First-principles data

monoclinic Th4N4Cl3F (space group Cm) / DFT (PBEsol) (remark: doubtful: the cell and its end members may not have kept one structure) / mixing energy relative to ThNF and ThNCl in the R-3m structure: 16.91 meV per atom